DFT results

formula	space group	system	functional	remark	formation energy [eV/atom]
YBiO2Cl2	-	nanosheet	PBE	doubtful: it includes the strain energy of another functional's geometry	-2.1
NaYAgIn	P4mm, no. 99	-	PET-OMat-S (machine-learned potential)	-	-0.2